Compound  Space group  Method  Result
Ba2HF10P  P-1  r2SCAN  2p orbital population per F atom (occupied states) 5.7; centroid of the occupied F 2p PDOS (E_VBM = 0) -2.89 eV
ZrTi2AuO  P4/mmm  r2SCAN  4d orbital population per Zr atom (occupied states) 3.0; occupied Zr 4d band centre relative to E_F -2.60 eV; 3d orbital population per Ti atom (occupied states) 2.8; occupied Ti 3d band centre relative to E_F -1.72 eV; 5d orbital population per Au atom (occupied states) 9.5; occupied Au 5d band centre relative to E_F -5.28 eV